Task: estimate the r2SCAN+rVV10 result for a C atom (in C8H10O2Ru; bonded to O and Ru; one of 2 alike) of the adsorbed product of the step Ru(dmbd)(CO)3 → Ru(dmbd)(CO)2* + CO (dmbd = 2,3-dimethylbutadiene) on β-Si3N4(0001) with 6.0 NH2 and 6.0 NH per nm² (coverage 0.67 per nm²) (remark: the product may have lower forms).
Answer: d_C-O 1.16 Å, d_C-Ru 1.87 Å and height h above the top non-H atom of the adsorbate-free slab 2.1 Å

Task: estimate the r2SCAN+rVV10 result for a C atom (in CO; bonded to O, and to 3 Ir of the surface) of the adsorbed product of the step CoCp(CO)2 → Co(C5H5)(CO)* + CO* on Ir(111) (clean surface) (θ = 0.98 nm⁻²) (remark: the product may have lower forms).
Answer: d_C-O 1.19 Å, shortest C–Ir bond length to the surface 2.09 Å, distance from C to the farthest surface Ir atom bonded to it 2.12 Å and height h above the top non-H atom of the adsorbate-free slab 1.5 Å

Task: estimate the r2SCAN+rVV10 result for a C atom (in C5H7O2; bonded to O and 2 C; one of 2 alike) of reacted acetylacetone (enol) (split into C5H7O2 (on Hf) and H (on O)) on monoclinic HfO2(-111) hydroxylated to 2.3 bridged and 2.3 terminal OH groups/nm² (θ = 0.76 nm⁻²) (remark: other products may be lower).
Answer: d_C-O 1.28 Å, smallest bond length d(C–C) 1.40 Å, largest bond length d(C–C) 1.50 Å and height h above the top non-H atom of the adsorbate-free slab 1.4 Å

Q: What does HSE06 at r2SCAN's lattice give for the Mg_Si-C_Si associate in low quartz (silica) (charge state -2, C1 symmetry)?
A: The length of the shortest C–O bond at the defect center is 1.274 Å.

Q: What does r2SCAN+rVV10 give for a C atom (bonded to O and 3 C) of intact adsorbed tBuOH on amorphous Al2O3 surface at a coverage of 7.2 OH per nm² (θ = 0.90 nm⁻²) (remark: one small patch, and a learned potential made the glass; the surface is metastable, as it has a lower form)?
A: The d_C-O is 1.47 Å, the smallest bond length d(C–C) is 1.51 Å, the largest bond length d(C–C) is 1.52 Å and the height h above the top non-H atom of the adsorbate-free slab is 1.0 Å.

Task: estimate the r2SCAN+rVV10 result for a C atom (bonded to O and 2 C, and to Ni of the surface) of intact adsorbed acetone on NiAl(110) (clean surface) (θ = 1.08 nm⁻²).
Answer: d_C-O 1.48 Å, d(C–C) 1.51 Å, length of the C-Ni bond to the substrate 1.96 Å and height h above the top non-H atom of the adsorbate-free slab 1.9 Å